Calculated properties

Formula, System, Functional, Remark, Result
gaseous GaH2(NMe2), name: (dimethylamido)dihydridogallium, binary-encounter-Bethe (BEB) theory on Hartree-Fock orbitals with an ωB97M-V threshold, this method missed its lab check, peak electron-impact TICS 11.5 Å²
"(OH + H)/Si(100)-(2×1) (one pair per dimer, all OH on one side of the row)", "C atom (in C6H19AlN3; bonded to 3 H and N; C-N 1.45 Å; one of 4 alike) of reacted Al(NMe2)3 (turned into C6H19AlN3 (with H from the slab, on O)), coverage 0.85 per nm²", HSE06 ΔSCF on r2SCAN+rVV10 geometries, "not checked against measurements; the surface is metastable, as it has a lower form; other products may be lower", C 1s ΔBE vs. C bonded to 3 H and N in the gas-phase TDMAA monomer -0.80 eV
a-HfO₂ on a-InGaZn₄O₇, Hf atom (bonded to 6 O at 2.01 to 2.28 Å; 2.1 Å from the defect's centre; 3.8 Å into the amorphous HfO2 from the interface) at an O vacancy (charge 0; 3.1 Å into the amorphous HfO2 from the interface) in a stack, HSE06 ΔSCF, atoms' shifts narrowly missed their lab check; one small model of the interface; includes a wider rearrangement of the stack; the frozen core made Hf's shifts 21% too large in test molecules, Hf 4f CLS vs. the same atom with the defect absent -0.85 eV
atomic Sn incorporated interstitially in silicon-rich a-SiN:H ([H] = 13 at.%), "charge 0, mean over cells' lowest sites", r2SCAN meta-GGA, this method missed its lab check; the glass is a bond-switching model, dNN of Sn 2.13 Å
(101) surface of α-cristobalite SiO₂ with a single-silanol density of 4.9 nm⁻², "etch step (*NH)SiF(CH3)2 + HF(g) + H2O(g) → *NH2 + H2O(g) + SiF2(CH3)2(g) (HF breaking the last Si-N back bond, with H2O as the proton's relay), 1.63 nm² cell", transition-state theory on HSE06-D3(BJ)//r2SCAN+rVV10 with a ωB97M-V cluster correction, r2SCAN+rVV10 missed its lab check on barriers; a higher saddle may lie on the way, log10 of the rate constant in s⁻¹ for reaction from the adsorbed state at 25 °C -0.3; log10 of the rate constant in s⁻¹ for reaction from the adsorbed state at 250 °C 5.1; log10 of the rate constant in s⁻¹ for reaction from the adsorbed state at 600 °C 7.9
reaction RuCp2* → Ru(Cp)* + (Cp)* on Al-terminated RuAl(100) precovered with 2.5 (Cp) per nm², 1.61 nm² cell, rev-vdW-DF2, "this method missed its lab check on clean surfaces' barriers; only an estimate, as no saddle converged", "intrinsic activation energy of the surface step, from the adsorbed reactant 2.86 eV; apparent activation energy relative to the gas-phase reactant 2.22 eV"
gadolinium- and silicon-doped Pca2_1 Hf₀.₅Zr₀.₅O₂ with the two dopants on 6.25% and 3.12% of the cation sites respectively and 1.56% of the O sites vacant for charge compensation, "stress-free, one quasi-random Zr15Hf14Gd2SiO63 cell, single domain, axis 1 the long one and 3 along the polarization as counted from fluorite", DFT-LDA, not checked against measurements, C11 359 GPa; C22 384 GPa; C33 383 GPa; C23 137 GPa; C13 131 GPa; C12 150 GPa
m-hafnium oxide, "pair made of hafnium-site silicon and interstitial nitrogen, charge +2, spin 1/2, about C1 symmetry", DD-PBE0 on HSE06 geometries, -, integrated spin density summed over all Hf sites 0.03 electrons; integrated spin density summed over all N sites 0.58 electrons; integrated spin density summed over all O sites 0.39 electrons; integrated spin density summed over all Si sites 0.01 electrons
amorphous Ga2O3, "O atom (bonded to 3 Ga; 3.70 Å from the defect) at an O vacancy (charge +2; the missing O was bonded to 3 Ga; nearest metals Ga at 1.9 Å, Ga at 2.1 Å, Ga at 2.4 Å, Ga at 3.5 Å and Ga at 3.5 Å)", HSE06 on r2SCAN geometries, such values missed their lab check; a learned potential made the glass, nuclear quadrupole coupling constant C_Q of ¹⁷O 5.87 MHz
the gas-phase protolysis SiBr4 + (CH3)3CNH2 → SiBr3NHC(CH3)3 + HBr, -, ωB97X-D3(BJ), -, "d(Si–N) of the new bond in the first product 1.68 Å; Si–N Mayer bond order in the first product (new bond) 1.34; partial atomic charge (Hirshfeld) on Si in product 1 0.32 e; H-Br distance (new bond, second product) 1.42 Å; BO_Mayer(H–Br) of the new bond in product 2 0.99"
one zirconium atom incorporated on the nickel sublattice of NiAl at 4.3 Å below the aluminum-terminated (100) face, -, r2SCAN+rVV10 on rescaled rev-vdW-DF2 geometries, the same calculation in rev-vdW-DF2 missed its lab check on pure metals; the clean slab may be magnetic, E_f(Zr_Ni) vs. solid Zr and FM bulk Ni 3.11 eV
"In-Ga-Zn oxide (amorphous, 10:1:1 metal atomic ratio)", "O atom (bonded to 4 In; 3.36 Å from the defect) at an O vacancy holding two H (charge +2; as one H on metal and a hydroxyl; the missing O was bonded to 2 Ga and 1 Zn; nearest metals Ga at 1.8 Å, Zn at 1.9 Å, Ga at 2.8 Å, Ga at 3.2 Å and In at 3.5 Å)", HSE06 on r2SCAN geometries, "such values missed their lab check; a learned potential made the glass; the sign means little, as η is near 1", nuclear quadrupole coupling constant C_Q of ¹⁷O 1.79 MHz
amorphous Ga-Zn oxide (Ga:Zn = 1:5), "Zn atom (bonded to 4 O at 1.94 to 2.06 Å) (the lower in coupling of 2 such), defect-free, quenched sample 3", r2SCAN with semicore states, such values missed their lab check; a learned potential made the glass, ⁶⁷Zn quadrupolar coupling constant C_Q -20.8 MHz
elementary step CH₃OH(ad) → CH₂OH(ad) + H(ad) on acac-modified Ir(111) (ligand density 1.9 nm⁻²), "1.61 nm² cell, acac: acetylacetonate", harmonic transition-state theory on optB88-vdW//rev-vdW-DF2, the same calculation in rev-vdW-DF2 missed its lab check on clean surfaces' barriers, base-10 logarithm of the forward reaction rate constant in s⁻¹ at 200 °C 6.7; base-10 logarithm of the forward reaction rate constant in s⁻¹ at 300 °C 7.9; base-10 logarithm of the forward reaction rate constant in s⁻¹ at 400 °C 8.7; log10 of the backward rate constant in site⁻¹ s⁻¹ at 300 °C and unit coverages 6.7
Mg diffusion along the Σ5 (310)[001] symmetric tilt grain boundary in fcc Rh, -, GGA-PBEsol, the same calculation in r2SCAN missed its lab check, relative stability of substitutional Mg (energy above the lowest-energy Mg state there) 0.00 eV; E(Mg_Rh + V_Rh pair) − E(most stable Mg state there) 1.29 eV; ΔE of the Mg interstitial or interstitialcy vs. the most stable Mg configuration there 1.04 eV
an extra Ni atom in amorphous SiOCN with 11% H, "charge +2, Fermi level at mid-gap, mean over cells' lowest sites", DD-PBE0 on r2SCAN geometries, not checked against measurements; the glass is a bond-switching model, solution energy relative to a free Ni atom -0.45 eV